r2SCAN+rVV10 gives RbTaO$_3$ with the ilmenite structure (unstressed R$\bar{3}$ structure) (remark: not checked against measurements; the ilmenite-type cell's phonons weren't tested) an average Rb bond length of 2.883 Å, an effective number of neighbours coordinating rubidium of 7, an average Ta bond length of 1.990 Å and an effective number of neighbours coordinating tantalum of 5.9.